{"compound": "clean Cu(111) surface", "system": "reaction SiH2(NEt2)2 → C8H21N2Si* + H* (by C-H scission; SiH2(NEt2)2 = bis(diethylamino)silane) at a full inhibitor layer of aniline (bound by aniline → C6H6N* + ½ H2; 5.4 per nm²), less one molecule per cell,, 1.48 nm² supercell, gas pressure 10 Pa", "method": "transition-state theory on rev-vdW-DF2//r²SCAN+rVV10", "remark": "not checked against measurements; with estimated vibrations", "Arrhenius activation energy of the reaction from the adsorbed state (250 °C) [eV]": 2.21, "log10 of the rate constant of the reaction from the adsorbed state in s⁻¹ (250 °C)": -9.1, "log10 of the reverse rate constant in s⁻¹ (250 °C)": 9.4, "log10 of the reaction probability per collision (250 °C)": -23.9}
{"compound": "amorphous HfO2 film surface with an areal OH density of 6.7/nm²", "system": "reaction O-H* + HfCp(OMe)3 → O-Hf(C5H5)(OMe)2* + MeOH (HfCp(OMe)3 = (cyclopentadienyl)trimethoxohafnium) at a full inhibitor layer of (dimethylamino)trimethylsilane (bound by SiMe3(NMe2) + H* → SiC3H9* + C2H7N; 2.5 per nm²), 1.19 nm² supercell, gas pressure 10 Pa", "method": "transition-state theory on HSE06-D3(BJ)//r²SCAN+rVV10", "remark": "not checked against measurements; one patch of a glass that a learned potential made; with estimated vibrations", "Arrhenius activation energy of the reaction from the adsorbed state (250 °C) [eV]": 1.09, "log10 of the rate constant of the reaction from the adsorbed state in s⁻¹ (250 °C)": -3.3, "log10 of the reverse rate constant in s⁻¹ (250 °C)": 11.1, "log10 of the reaction probability per collision (250 °C)": -13.2}